{"formula": "clean (111) facet of Cu", "case": "reaction [C2H3O2]* + Hf(OiPr)4 → OiPr* + [C2H3O2]Hf(OiPr)3* (Hf(OiPr)4 = tetraisopropoxohafnium) at a full inhibitor layer of acetic acid (bound by AcOH → C2H3O2* + ½ H2; 6.7 per nm²), 1.48 nm² of surface per supercell", "xc": "optB88-vdW//r2SCAN+rVV10", "remark": "not checked against measurements; a lower path may exist", "TS energy relative to separated reactants [eV]": 1.85, "activation energy from the adsorbed state [eV]": 2.93}
{"formula": "bare TiN(100)", "case": "tricarbonyl(trimethylenemethane)ruthenium adsorbed on a full inhibitor layer of 1,3-diisopropylimidazol-2-ylidene (bound by IiPr → C9H15N2* + ½ H2; 1.7 per nm²), 1.78 nm² cell", "xc": "r2SCAN+rVV10", "remark": "its electronic state is in doubt", "shortest oxygen–titanium distance, from the molecule to the surface [Å]": 2.45, "elevation of the precursor's Ru above the highest non-hydrogen atom of the undisturbed layer [Å]": 0.7, "adsorbate net charge from Bader analysis [e]": -0.11}
{"formula": "clean (110) facet of W", "case": "reaction MoCl5 → MoCl5* (between the inhibitors) at a full inhibitor layer of 1-octanethiol (bound by OctSH → C8H17S* + ½ H2; 6.1 per nm²), less one molecule per cell,, 1.48 nm² of surface per supercell", "xc": "rev-vdW-DF2//r2SCAN+rVV10", "remark": "not checked against measurements; the inhibitors move aside, over an unknown barrier", "final-state energy with products adsorbed, relative to reactants at infinite separation [eV]": -3.61}
{"formula": "distorted cubic TaN(100), bare", "case": "reaction Ta(NMe2)5 → Ta(NMe2)4* + NMe2* (Ta(NMe2)5 = pentakis(dimethylamido)tantalum), 1.54 nm² of surface per supercell", "xc": "RPBE//r2SCAN+rVV10", "remark": "r2SCAN+rVV10 missed its lab check on barriers; a higher saddle may lie on the way; a structure isn't fully relaxed; its electronic state is in doubt; the adsorbed molecule has a nearly broken bond; the ideal slab's distortion is peculiar to this cell; the saddle covers only part of the step; the saddle may be that of another motion", "activation energy from the adsorbed state [eV]": 0.28}
{"formula": "OH-terminated amorphous SiO2 (4.1 OH nm⁻²)", "case": "reaction [C8H17O3P]H* + Ru(EtCp)2 → [C8H17O3P]Ru(EtCp)* + EtCpH (Ru(EtCp)2 = bis(ethylcyclopentadienyl)ruthenium) at a full inhibitor layer of octylphosphonic acid (bound by OctPO3H2 + OH* → PC8H18O3* + H2O; 4.1 per nm²), less one molecule per cell,, 1.45 nm² of surface per supercell", "xc": "HSE06-D3(BJ)//r2SCAN+rVV10", "remark": "not checked against measurements; a higher saddle may lie on the way; from a constrained structure, not a true saddle; one patch of a glass that a learned potential made; the reference layer relaxed to a lower form; the slab has a lower form", "TS energy relative to separated reactants [eV]": 2.59, "activation energy from the adsorbed state [eV]": 3.31}
{"formula": "amorphous HfO2 with 6.7 OH per nm²", "case": "bis(cyclopentadienyl)cobalt adsorbed, 1.19 nm² cell", "xc": "transition-state theory on optB88-vdW//r2SCAN+rVV10", "remark": "not checked against measurements; one patch of a glass that a learned potential made", "kB T² d ln k_des/dT for molecular desorption at 250 °C [eV]": 1.04, "150 °C rate constant for desorption as the intact molecule, as log10(k/s⁻¹)": 4.5, "250 °C rate constant for desorption as the intact molecule, as log10(k/s⁻¹)": 6.9, "350 °C rate constant for desorption as the intact molecule, as log10(k/s⁻¹)": 8.5, "450 °C rate constant for desorption as the intact molecule, as log10(k/s⁻¹)": 9.6}
{"formula": "bare Ru(0001)", "case": "reaction HfCp2Me2 → C12H15Hf* + H* (by C-H scission; HfCp2Me2 = bis(cyclopentadienyl)dimethylhafnium) at a full inhibitor layer of acetic acid (bound by AcOH → C2H3O2* + ½ H2; 7.6 per nm²), less one molecule per cell,, 1.57 nm² cell, gas at 10 Pa", "xc": "transition-state theory on r2SCAN+rVV10", "remark": "not checked against measurements; a higher saddle may lie on the way; a product has no bond to the surface, and might desorb; from a constrained structure, not a true saddle; includes a rearrangement of the surface; other bonds change too; the inhibitors move aside, over an unknown barrier; with estimated vibrations", "log10 of the net rate per site in s⁻¹ at 150 °C, for this reaction in the absence of competing ones": -27.0, "log10 of the net rate per site in s⁻¹ at 250 °C, for this reaction in the absence of competing ones": -22.5, "log10 of the net rate per site in s⁻¹ at 350 °C, for this reaction in the absence of competing ones": -19.4}
{"formula": "amorphous Si3N4 surface with 4.3 F atoms and 4.3 NH groups per nm²", "case": "bis(ethylcyclopentadienyl)ruthenium adsorbed, 1.16 nm² of surface per supercell", "xc": "transition-state theory on HSE06-D3(BJ)//r2SCAN+rVV10", "remark": "not checked against measurements; crowded by its periodic images; one patch of a glass that a learned potential made; the slab has a lower form", "kB T² d ln k_des/dT for molecular desorption at 250 °C [eV]": 0.89, "150 °C rate constant for desorption as the intact molecule, as log10(k/s⁻¹)": 6.7, "250 °C rate constant for desorption as the intact molecule, as log10(k/s⁻¹)": 8.8, "350 °C rate constant for desorption as the intact molecule, as log10(k/s⁻¹)": 10.1, "450 °C rate constant for desorption as the intact molecule, as log10(k/s⁻¹)": 11.1}
{"formula": "bare amorphous Al2O3", "case": "reaction Ru(tmm)(CO)3 → Ru(tmm)(CO)2* + CO (Ru(tmm)(CO)3 = tricarbonyl(trimethylenemethane)ruthenium) at a full inhibitor layer of (dimethylamino)trimethylsilane (bound by SiMe3(NMe2) → SiC4H12N* + CH3*; 0.9 per nm²), 1.11 nm² cell", "xc": "r2SCAN+rVV10", "remark": "not checked against measurements; one patch of a glass that a learned potential made", "final-state energy with products adsorbed, relative to reactants at infinite separation [eV]": 0.52}
{"formula": "clean (110) facet of Mo", "case": "reaction [C6H13S]* + MoCl5 → Cl* + [C6H13S]MoCl4* at a full inhibitor layer of hexanethiol (bound by HexSH → C6H13S* + ½ H2; 5.9 per nm²), lateral cell area 1.54 nm², under 10 Pa of gas", "xc": "transition-state theory on rev-vdW-DF2//r2SCAN+rVV10", "remark": "not checked against measurements; each molecule is taken to wait as the bound ion; from a constrained structure, not a true saddle; the adsorbed precursor is ionized, so this holds only at about one per cell; the product can fall back, so it assumes a further step that takes 1 s; the top may be a constrained point on the way into the layer; with estimated vibrations", "log10 of the net rate per site in s⁻¹ at 250 °C, for this reaction in the absence of competing ones": -17.7, "log10 of the net rate per site in s⁻¹ at 400 °C, for this reaction in the absence of competing ones": -13.9, "log10 of the net rate per site in s⁻¹ at 550 °C, for this reaction in the absence of competing ones": -11.5}
{"formula": "amorphous WO3 surface bearing 4.1 OH groups per square nanometer, a model of the native oxide on W metal", "case": "tetrakis(dimethylamido)hafnium adsorbed on a full inhibitor layer of butylphosphonic acid (bound by BuPO3H2 + OH* → PC4H10O3* + H2O; 1.4 per nm²), less one molecule per cell,, 1.46 nm² of surface per supercell", "xc": "transition-state theory on r2SCAN+rVV10", "remark": "not checked against measurements; one patch of a glass that a learned potential made; with estimated vibrations", "kB T² d ln k_des/dT for molecular desorption at 250 °C [eV]": 1.35, "lg(A/s⁻¹) for desorption of the undissociated molecule, T = 250 °C": 22.6, "150 °C rate constant for desorption as the intact molecule, as log10(k/s⁻¹)": 6.6, "250 °C rate constant for desorption as the intact molecule, as log10(k/s⁻¹)": 9.6, "350 °C rate constant for desorption as the intact molecule, as log10(k/s⁻¹)": 11.7}